{"compound": "t-Hf0.5Zr0.5O2 (101) slab in vacuum (P42/nmc, 6 cation layers)", "system": "indexed on a 3.6 × 3.6 × 5.2 Å cell, Hf and Zr in alternate planes, with 2 H2O taken up on each face, doped with 1 Ge for Hf per 45 Å² cell, dopants in the second cation layer at the face with the higher vacuum level before doping", "method": "one-shot HSE06 on r²SCAN+rVV10 orbitals and geometries", "remark": "not checked against measurements", "E_sol (from rutile GeO2, releasing m-HfO2) [eV per Ge]": -0.055}